Calculations on the reaction OH* + H* → O* + H2(g) (elimination from an adsorbed fragment; the group's H leaves with the other site's H) at two neighbouring top atoms (Ga-OH and Ga-H) on otherwise hydrogen-covered GaN(0001) surface (three-quarters of the surface atoms H-terminated, A = 1.05 nm² per cell) with r2SCAN+rVV10 (remark: the surface rearranged as it relaxed) yield a q_Bader of the reacting Ga atom at the TS of 1.68 e and a q_Bader of the reacting O atom at the TS of -1.25 e.